Calculated properties

DFT-PBEsol predicts that NbSiC2 [Cm] (with +1.2% equibiaxial strain parallel to (11-20) in the ordered crystal's frame) has a D(E) averaged from about 0.4 eV below to about 0.4 eV above EF of 0.309 states/eV per atom.

TPSS predicts that a neutral N interstitial in SrCa3Pb12 [Im-3m] (32-atom cell) (remark: doubtful) has a D(E) averaged from about 0.4 eV below to about 0.4 eV above EF of 0.620 states/eV per atom.

LAK predicts that Te substituting for P in MgCuPI [Pmm2] (25% Te) (remark: doubtful) has a D(E) averaged from about 0.4 eV below to about 0.4 eV above EF of 0.233 states/eV per atom.

rVV10 predicts that N at the C position (N_C) in tetragonal lanthanum dicarbide (1/16 substitution) has a D(E) averaged from about 0.4 eV below to about 0.4 eV above EF of 0.353 states/eV per atom.

DFT (r2SCAN) predicts that RuPtNi2Si4 (ruthenium platinum nickel silicide) [Pm] has a D(E) averaged from about 0.4 eV below to about 0.4 eV above EF of 0.294 states/eV per atom.

LAK gives neutral antisite Ti on the Sn sublattice (Ti_Sn) in Ti2CSn MAX phase [P63/mmc] (32 atoms/cell) a D(E) averaged from about 0.4 eV below to about 0.4 eV above EF of 0.481 states/eV per atom.

DFT (r2SCAN) predicts that a neutral vacant Sr site (Va_Sr) in Sr-Ag compound SrAg2 [Imma] (24 atoms/cell) has a D(E) averaged from about 0.4 eV below to about 0.4 eV above EF of 0.336 states/eV per atom.

DFT-PBE gives a neutral B interstitial defect (B_i) in C15b Laves phase CaMgNi4 (24 atoms/cell) a D(E) averaged from about 0.4 eV below to about 0.4 eV above EF of 0.795 states/eV per atom.

DFT (r2SCAN) gives a neutral vacant Si site (Va_Si) (6-fold site) in PtNi3Si4 (platinum nickel silicide) [Amm2] (32 atoms/cell) a D(E) averaged from about 0.4 eV below to about 0.4 eV above EF of 0.195 states/eV per atom.

rev-vdW-DF2 predicts that MoReS4 (molybdenum rhenium sulfide) [Pmma] has a D(E) averaged from about 0.4 eV below to about 0.4 eV above EF of 0.422 states/eV per atom.

DFT (LDA) gives Pb at the In position (Pb_In) in CuInSSe [P3m1] (1/9 substitution) a D(E) averaged from about 0.4 eV below to about 0.4 eV above EF of 0.190 states/eV per atom.

vdW-DF predicts that NbWS3Se [P3m1] has a D(E) averaged from about 0.4 eV below to about 0.4 eV above EF of 0.381 states/eV per atom.

DFT (r2SCAN) gives Ge at the Al position (Ge_Al) in Ti2AlN (titanium aluminum nitride) [P63/mmc] (1/8 substitution) a D(E) averaged from about 0.4 eV below to about 0.4 eV above EF of 0.416 states/eV per atom.

DFT-PBEsol gives S at the N position (S_N) in Ga2NP [P3m1] (1/9 substitution) a D(E) averaged from about 0.4 eV below to about 0.4 eV above EF of 0.062 states/eV per atom.

PW91 gives ordered Ta0.5Nb0.5C [R-3m] a D(E) averaged from about 0.4 eV below to about 0.4 eV above EF of 0.333 states/eV per atom.

DFT-PBE gives C54 titanium disilicide [Fddd] (with -3% equibiaxial strain applied parallel to (010)) a D(E) averaged from about 0.4 eV below to about 0.4 eV above EF of 0.342 states/eV per atom.

DFT-PBE gives pyrite-type iron ditelluride a D(E) averaged from about 0.4 eV below to about 0.4 eV above EF of 0.340 states/eV per atom.

TPSS gives δ-MoN [P63mc] a D(E) averaged from about 0.4 eV below to about 0.4 eV above EF of 0.413 states/eV per atom.

DFT-PBEsol gives a neutral vacant Al site (Va_Al) (site 3 of 5) in Ti-Mo-Al compound TiMoAl10 [P312] (36 atoms/cell) (remark: doubtful) a D(E) averaged from about 0.4 eV below to about 0.4 eV above EF of 0.590 states/eV per atom.

r2SCAN+rVV10 predicts that a neutral vacant Ir site (Va_Ir) in Lu-Ir-Ag-Bi compound Lu2IrAgBi2 [R3m] (24 atoms/cell) has a D(E) averaged from about 0.4 eV below to about 0.4 eV above EF of 0.198 states/eV per atom.

AM05 gives Cl at the Te position (Cl_Te) in B1 lanthanum monotelluride (1/16 substitution) a D(E) averaged from about 0.4 eV below to about 0.4 eV above EF of 0.696 states/eV per atom.

rev-vdW-DF2 gives a neutral vacant Se site (Va_Se) (site 1 of 3) in NbWSe3Te [P3m1] (24 atoms/cell) (remark: doubtful) a D(E) averaged from about 0.4 eV below to about 0.4 eV above EF of 0.291 states/eV per atom.

DFT (LDA) predicts that Bi at the Sn position (Bi_Sn) (next to 3 Si and 1 Sn) in ordered Si0.5Sn0.5 [P3m1] (1/12 substitution) has a D(E) averaged from about 0.4 eV below to about 0.4 eV above EF of 0.246 states/eV per atom.

r2SCAN+D3(BJ) predicts that C substituting for N (site 2 of 3) in HfTi4N5 [R-3m] (1 in 20) has a D(E) averaged from about 0.4 eV below to about 0.4 eV above EF of 0.374 states/eV per atom.

DFT (LDA) gives Pb substituting for Ti in ZrTi2N3 [I4/mmm] (1 in 10) a D(E) averaged from about 0.4 eV below to about 0.4 eV above EF of 0.381 states/eV per atom.

RPBE gives a neutral Sb-on-Pt antisite in MnPtSb [F-43m] (24-atom cell) a D(E) averaged from about 0.4 eV below to about 0.4 eV above EF of 0.327 states/eV per atom, a DOS spin polarization near EF of 13.86 %, a total magnetic moment per cell of 34.71 Bohr magnetons and a largest local spin magnetic moment μ_spin of 4.026 Bohr magnetons.

r2SCAN+rVV10 predicts that Fe at the Bi position (Fe_Bi) (site 3 of 4) in Bi2Te (bismuth telluride) [P-3m1] (1/24 substitution) has a D(E) averaged from about 0.4 eV below to about 0.4 eV above EF of 0.447 states/eV per atom, a DOS spin polarization near EF of 2.58 %, a total magnetic moment per cell of 2.424 Bohr magnetons and a largest local spin magnetic moment μ_spin of 3.045 Bohr magnetons.

DFT-PBEsol predicts that alpha-molybdenum diboride [P6/mmm] has a D(E) averaged from about 0.4 eV below to about 0.4 eV above EF of 0.479 states/eV per atom, a direction-averaged Drude plasma frequency of 8.310 eV, a free-carrier plasma energy in the ab plane of 7.955 eV, a Drude ħω_p (c-axis component) of 8.977 eV, a bulk resistivity × MFP, directional mean of 5.188 10⁻¹⁶ Ω m² and an ab-plane ρ × λ of 5.560 10⁻¹⁶ Ω m².

LAK predicts that Zn at the Sn position (Zn_Sn) in Li-Cd-Sn compound LiCdSn [P63/mmc] (dopant: Zn, 25%) has a D(E) averaged from about 0.4 eV below to about 0.4 eV above EF of 0.204 states/eV per atom.

rev-vdW-DF2 predicts that a neutral Se vacancy (next to 2 Mo and 1 Nb) in Nb2WMoSe8 [Pmm2] (24-atom cell) has a D(E) averaged from about 0.4 eV below to about 0.4 eV above EF of 0.498 states/eV per atom.

SCAN predicts that ordered Si0.5Sn0.375Ge0.125 [P-43m] has a D(E) averaged from about 0.4 eV below to about 0.4 eV above EF of 0.024 states/eV per atom.

LDA (VWN) gives the Zr-Ti compound ZrTi2 [P-6m2] a D(E) averaged from about 0.4 eV below to about 0.4 eV above EF of 1.266 states/eV per atom.